Computed values

When interstitial H next to interstitial H in rutile TiO2 in P42/mnm (charge 0, spin 1, about C1 symmetry, nucleus: Ti with 6 O at 1.99 to 2.04 Å, 7.49 Å from the atom with the most spin) is calculated with PBEsol on HSE06 geometries (remark: not checked against measurements), the quadrupole coupling eQVzz/h of ⁴⁷Ti is 6.47 MHz.

We ran DD-PBE0 on HSE06 geometries on the Ti_{Hf}-O_{i} associate in baddeleyite-type HfO2 (charge +1, spin 1/2, about C1 symmetry, nucleus: Ti with 7 O at 1.88 to 2.28 Å, part of the defect, 2.96 Å from the atom with the most spin) (remark: not checked against measurements) and found that its quadrupole coupling eQVzz/h of ⁴⁷Ti is 10.7 MHz.